Simulation summary

Formula  Symmetry  Functional  Bulk modulus B [GPa]
NbOsAs  F-43m  GAM  182